Simulation summary

ZrV2CN2 in Imm2 was studied in GGA-PBEsol, where its heat of formation equals -1.08 eV atom⁻¹.
Within GGA-PBEsol, LiVF6 in C2/m (+2.4% uniaxial strain along [001], other dimensions held) is found to have a lowest zone-center optical phonon frequency (negative if imaginary) of 12.42 cm^-1, a relative permittivity ε_r (electronic contribution, averaged over directions) of 2.374 and an isotropically averaged refractive index n(λ → ∞) of 1.541.
rhombohedral Be₃ZnS₂Se₂ in R3m, rhombohedral was studied in PET-OMAD-S (machine-learned potential), where its heat of formation equals -0.86 eV atom⁻¹.
trigonal AcHgO₆I in P312, trigonal (ε_biax = -1.5% in the (0001) plane) was studied in r²SCAN, where its volume equals 15.5 A^3/atom.